HCHO* dissociation into HCO* + H* on the Rh(111) surface at an acac coverage of 1.9 nm⁻², 1.57 nm² cell, acac: acetylacetonate by rev-vdW-DF2 (remark: this method missed its lab check on clean surfaces' barriers) → E_TS − E_IS, with the adsorbed reactant as initial state 0.14 eV, E_a of the reverse step, with the products adsorbed apart as the reference 0.51 eV
loss of one F atom from adsorbed MoF₆ to the Mo(321) surface, leaving MoF₅* and F*, at a silicon precoverage of 5.4 atoms per nm², surface cell area 1.11 nm² by optB88-vdW//rev-vdW-DF2 (remark: the same calculation in rev-vdW-DF2 missed its lab check on clean surfaces' barriers; further bonds break past the saddle) → E_TS − E_IS, with the adsorbed reactant as initial state 0.38 eV, transition-state energy referenced to the vapour-phase reactant -1.86 eV
Ir(CH₂CHCH₂)₃(ads) → Ir(CH₂CHCH₂)₂(CH₂CHCH)(ads) + H(ads) on Ir(111) at a NH precoverage of 5.6 nm⁻², surface cell area 1.61 nm² by optB88-vdW//rev-vdW-DF2 (remark: the same calculation in rev-vdW-DF2 missed its lab check on clean surfaces' barriers; the layer has a lower arrangement that the search missed; the search may have missed a lower arrangement of the layer) → E_TS − E_IS, with the adsorbed reactant as initial state 0.89 eV, transition-state energy referenced to the vapour-phase reactant -0.07 eV
reaction Ru(CH2CHCH2)2(cod)* → Ru(CH2CHCH2)(CH2CHCH)(cod)* + H* on Ru(0001) precovered with 7.5 O per nm², 1.59 nm² cell, cod: 1,5-cyclooctadiene by optB88-vdW//rev-vdW-DF2 (remark: the same calculation in rev-vdW-DF2 missed its lab check on clean surfaces' barriers) → E_TS − E_IS, with the adsorbed reactant as initial state 0.69 eV, transition-state energy relative to that on the clean surface, both referenced to the gas phase 0.23 eV